Calculated properties

formula	symmetry	case	functional	result
RuPtNi4Si6	Pmm2	-	r2SCAN	N(E) within ~0.4 eV of E_F 0.229 states/eV per atom
Hf2P3	Cmcm	-	PET-OMat-S (machine-learned potential)	atomic volume 18.1 Å3/atom
HfSiO4	F-43m	uniaxially strained by -1.2% along [110]	SCAN+rVV10	energy difference ΔE with respect to the unstrained lattice 0.846 meV per atom; uniaxial normal stress (compression negative) -0.810 GPa
Ni2PtAl3	P3m1	+0.5% biaxial strain in the (10-10) plane	r2SCAN+SOC	N(E) within ~0.2 eV of E_F 0.464 states/eV per atom
YCrFeCoC	Pmmm	-3% equibiaxial strain in (001)	PET-OMat-S (machine-learned potential)	energy difference ΔE with respect to the unstrained lattice 21.97 meV per atom; average in-plane stress (σ_xx + σ_yy)/2 (tensile > 0) -10.21 GPa
Au3Sn	Fm-3m	-	MACE-MPA-0 (machine-learned potential)	second-order elastic constant C11 81.01 GPa; second-order elastic constant C12 96.79 GPa; second-order elastic constant C44 14.72 GPa
La2PdPtAu2Al4	Amm2	-	PET-OMat-S (machine-learned potential)	atomic volume 20.6 Å3/atom
W2C	P-31m	+1.6% uniaxial strain along [0001]	PBEsol	atomic volume 12.4 Å3/atom